wurtzite gallium mononitride, point defect Ir_Ga, charge +1, spin 1/2, about Cs symmetry, nucleus: N with 1 Ir at 1.97 Å and 3 Ga at 1.98 to 1.99 Å, 1.97 Å from the atom with the most spin by hybrid DFT (HSE06) → site-projected net spin of p character (PAW sphere) 0.026 electrons
monoclinic HfO2 [P21/c], Sr on Hf's site next to Zr on Hf's site, charge -1, spin 1/2, about C1 symmetry, nucleus: O with 1 O at 2.09 Å and 4 Hf at 2.18 to 2.42 Å, 2.09 Å from the atom with the most spin by hybrid DFT (HSE06) → site-projected net spin of p character (PAW sphere) 0.345 electrons
wurtzite aluminium nitride [P63mc, hexagonal], nearest-neighbor Ga_Al–v_Al pair, charge 0, spin 3/2, about Cs symmetry, nucleus: N with 3 Al at 1.86 Å, 3.37 Å from the atom with the most spin by hybrid DFT (HSE06) → site-projected net spin of p character (PAW sphere) 0.377 electrons
β-trisilicon tetranitride, nearest-neighbor C_Si–Hf_Si pair, charge -3, spin 1/2, about C1 symmetry, nucleus: N with 3 Si at 1.69 to 1.81 Å, 2.67 Å from the atom with the most spin by hybrid DFT (HSE06) → site-projected net spin of p character (PAW sphere) 0.015 electrons
bixbyite diindium trioxide, nearest-neighbor C_O–F_O pair, charge 0, spin 1/2, about C1 symmetry, nucleus: O with 4 In at 2.14 to 2.33 Å, 2.79 Å from the atom with the most spin by hybrid DFT (HSE06) (remark: this charge is never the stable one) → site-projected net spin of p character (PAW sphere) 0.080 electrons
InGaZnO4 [P2/m], Li on Zn's site next to Zn on Ga's site, Ga and Zn ordered in rows, charge +1, spin 3/2, about C1 symmetry, nucleus: O with 1 Ga at 1.93 Å and 2 Zn at 2.06 to 2.08 Å, 5.87 Å from the atom with the most spin by hybrid DFT (HSE06) → site-projected net spin of p character (PAW sphere) 0.616 electrons
tetragonal germanium(IV) oxide, nearest-neighbor As_Ge–v_O pair, charge 0, spin 1/2, about Cs symmetry, nucleus: O with 1 As at 1.90 Å and 2 Ge at 1.90 to 1.95 Å, 4.38 Å from the atom with the most spin by hybrid DFT (HSE06) (remark: this charge is never the stable one) → site-projected net spin of p character (PAW sphere) 0.014 electrons
cubic yttrium sesquioxide, point defect Sc_Y, charge +1, spin 1/2, on the Y site with 6 O at a mean 2.28 Å, about C1 symmetry, nucleus: O with 1 Sc at 2.18 Å and 3 Y at 2.27 to 2.38 Å, 2.85 Å from the atom with the most spin by hybrid DFT (HSE06) → site-projected net spin of p character (PAW sphere) 0.054 electrons
monoclinic zirconium(IV) oxide [P21/c, monoclinic], point defect Rh_Zr, charge +1, spin 1, about C1 symmetry, nucleus: O with 1 Rh at 1.82 Å and 2 Zr at 2.37 to 2.43 Å, 1.82 Å from the atom with the most spin by hybrid DFT (HSE06) → site-projected net spin of p character (PAW sphere) 0.431 electrons
θ-aluminum(III) oxide [C2/m, monoclinic], nearest-neighbor F_O–N_O pair, charge -1, spin 1/2, on the O site with 3 Al at a mean 1.83 Å and the O site with 4 Al at a mean 1.93 Å, about C1 symmetry, nucleus: N with 4 Al at 1.81 to 1.91 Å, part of the defect, 4.23 Å from the atom with the most spin by hybrid DFT (HSE06) (remark: this charge is never the stable one) → site-projected net spin of p character (PAW sphere) 0.001 electrons
rutile (titanium(IV) oxide), point defect Os_Ti, charge +2, spin 1, about C2h symmetry, nucleus: O with 1 Os at 1.87 Å and 2 Ti at 2.09 to 2.10 Å, 1.87 Å from the atom with the most spin, mean of 2 alike by hybrid DFT (HSE06) → site-projected net spin of p character (PAW sphere) 0.047 electrons
zircon-type ZrSiO4, point defect N_O, charge +2, spin 1/2, about C1 symmetry, nucleus: N with 1 O at 1.40 Å, 1 Si at 1.83 Å and 1 Zr at 2.21 Å, part of the defect and with the most spin by hybrid DFT (HSE06) (remark: a lower, rearranged state exists) → site-projected net spin of p character (PAW sphere) 0.548 electrons
HfZrO4 [Pc], S on O's site, polar orthorhombic phase, Hf and Zr in alternate (001) planes, charge +3, spin 1/2, on the O site with 2 Hf and 1 Zr at a mean 2.11 Å, about C1 symmetry, nucleus: O with 1 S at 1.64 Å, 2 Hf at 2.22 to 2.31 Å and 1 Zr at 2.53 Å, 1.64 Å from the atom with the most spin by hybrid DFT (HSE06) (remark: this charge is never the stable one) → site-projected net spin of p character (PAW sphere) 0.032 electrons
monoclinic gallium sesquioxide, point defect Ca_Ga, charge +1, spin 1, on the Ga site with 6 O at a mean 2.00 Å, about C1 symmetry, nucleus: O with 2 Ga at 1.91 to 2.06 Å and 1 Ca at 2.31 Å, with the most spin by hybrid DFT (HSE06) → site-projected net spin of p character (PAW sphere) 0.664 electrons
MgO [Fm-3m], Al on Mg's site next to a vacancy of Mg, charge 0, spin 1/2, about Cs symmetry, nucleus: O with 5 Mg at 2.14 to 2.22 Å, with the most spin by hybrid DFT (HSE06) (remark: HSE06, which gave the structure, may spread the hole too far; its structure isn't quite that of the measured centre) → site-projected net spin of p character (PAW sphere) 0.625 electrons
wurtzite ZnO [P63mc], Ag on Zn's site next to Al on Zn's site, charge +1, spin 1/2, about C1 symmetry, nucleus: O with 3 Zn at 1.97 to 1.99 Å and 1 Ag at 2.12 Å, 2.12 Å from the atom with the most spin by hybrid DFT (HSE06) → site-projected net spin of p character (PAW sphere) 0.234 electrons